First-principles data

| Crystal | Space group | System | Method | Remark | Result |
|---|---|---|---|---|---|
| Li2MgIr3Ni3Ga3 | Imm2 | - | PET-OMat-S (machine-learned potential) | - | formation energy -0.38 eV per atom |
| HfAs₂O₆F₂ | P-3m1 | - | r²SCAN+D3(BJ) | - | wavenumber of the lowest-lying optical phonon at the Brillouin zone centre (negative if imaginary) -40.50 cm⁻¹ |
| BaIr2BAs | I4mm | - | HSE06 | - | N(E) within ~0.2 eV of E_F 0.221 states/eV per atom |
| Sb₂S₂Te | R3m | - | LC-ωPBE | - | calculated VBM–CBM gap 4.56 eV |
| InGa₂BP₄ | R3m | +0.5% biaxial strain in the (0001) plane | LDA | - | atomic volume 18.9 Å3/atom |
| sodium tetrachlorozincate | Cmmm | - | evGW0@r²SCAN | - | calculated minimum direct energy gap 7.426 eV |
| MgPd₄Zn₂Ga | P4/mmm | - | HSE06 | - | calculated VBM–CBM gap 0.00 eV |
| MgLaPd2Ga | I-4m2 | - | MACE-MPA-0 (machine-learned potential) | - | atomic volume 20.8 Å3/atom |
| Cd3ZnSe2Te2 | Amm2 | - | r2SCAN | - | wavenumber of the lowest-lying optical phonon at the Brillouin zone centre (negative if imaginary) 31.07 cm⁻¹ |
| ferroelectric orthorhombic hafnium dioxide | - | -3% biaxial strain in the (001) plane | PBEsol | - | strain energy per atom 31.17 meV/atom; average in-plane normal stress (+ tensile, − compressive) -15.66 GPa |
| MnFeSi₈ | Cmmm | - | AM05 | doubtful: it includes the strain energy of another functional's geometry | mixing enthalpy with respect to I4/mmm FeSi₄ and I4/mmm MnSi₄ 1.041 meV/atom |
| ordered In₀.₅Al₀.₅Se | C2/c | - | PBEsol | - | cell parameter a 10.09 angstrom; b lattice parameter 8.081 angstrom; cell length c 6.175 angstrom; ρ_calc 4.973 g cm⁻³; average nearest-neighbor distance 2.591 angstrom; lattice parameter β (conventional cell) 127.3 deg |
| ScCuSi | P6₃/mmc | +0.8% biaxial strain in the (0001) plane | HSE06 | - | calculated VBM–CBM gap 0.00 eV |
| SrCaCd2 | Fm-3m | - | PET-MAD-S 1.6 (machine-learned potential) | - | B_0 31 GPa |
| C49-titanium disilicide | - | +2% biaxial strain in the (100) plane | SevenNet-0 (machine-learned potential) | - | wavenumber of the lowest-lying optical phonon at the Brillouin zone centre (negative if imaginary) 109.1 cm⁻¹ |
| V₄ZnAlN₂ | P-6m2 | - | TM | doubtful: the cell isn't fully relaxed | formation energy -0.77 eV per atom |
| BaCa2I4Br2 | C2 | - | r²SCAN+D4 | doubtful | electron effective mass m* 0.77 m_0 |
| CsKS | F-43m | - | mBEEF | - | calculated minimum direct energy gap 3.002 eV |
| Mg₂SnGeN₄ | Pmn2₁ | -1% uniaxial strain along [100] | HSE06 | - | calculated minimum direct energy gap 2.803 eV; strain energy per atom 1.033 meV/atom; axial stress under uniaxial loading (tensile positive) -2.618 GPa |
| CuLa₂N₂ | I4/mmm | - | r2SCAN | - | bulk resistivity at room temperature 22.5 μΩ·cm |
| TiTa3C2P2 | P3m1 | - | PBEsol | - | c33 427.9 GPa; c44 220.4 GPa; ν_VRH 0.227; longitudinal wave velocity of the polycrystalline aggregate 6.516 km s⁻¹; transverse elastic wave velocity in the polycrystal 3.872 km s⁻¹; Debye temperature from elastic constants 543.3 K |
| BaSrGe | F-43m | - | LC-ωPBE | - | atomic volume 39.8 Å3/atom |
| Fr₂CuAgO₄ | Amm2 | +2% uniaxial strain along [100] | PBEsol | without LO-TO splitting | highest optical phonon frequency at Γ 610 cm⁻¹ |
| RbLi₂VO₄ | I-42m | - | PBEsol | - | hole effective mass (harmonic mean over directions) 1.936 m_0; Hill shear modulus 23.15 GPa; Young's modulus (Voigt–Reuss–Hill average) 60.84 GPa; c11 92.22 GPa; c12 57.73 GPa |
| CdZr₃N₄ | I4/mmm | - | PBEsol | without LO-TO splitting | highest optical phonon frequency at Γ 517 cm⁻¹ |
| ScInAlN3 | P3m1 | - | r2SCAN | doubtful | hole effective mass (harmonic mean over directions) 0.694 m_0 |
| YPd₂In | P6₃/mmc | at 9 GPa | PBEsol | - | N(E) within ~0.2 eV of E_F 0.554 states/eV per atom |
| CaHfPt₂Sn | I-4m2 | on the lattice of CaTiPt2Sn | HSE06 | - | calculated VBM–CBM gap 0.00 eV |
| AlB₄N₅ | I-4 | +4.5% biaxial strain in the (001) plane | PBEsol | - | atomic volume 7.1 Å3/atom |
| BaSrPdGa | R3m | - | vdW-DF | doubtful: it relaxed to a cell whose proportions differ from the given one's by over 8% | formation energy -0.58 eV per atom |
| PbCdSn₂Se₄ | C2/m | -1.5% biaxial strain in the (010) plane | PBEsol | doubtful: the gap is so narrow that the bands may be crossed or inverted | calculated minimum direct energy gap 0.353 eV |
| CaPbSO₆ | P312 | - | PET-MAD-S 1.6 (machine-learned potential) | without LO-TO splitting | highest optical phonon frequency at Γ 713 cm⁻¹ |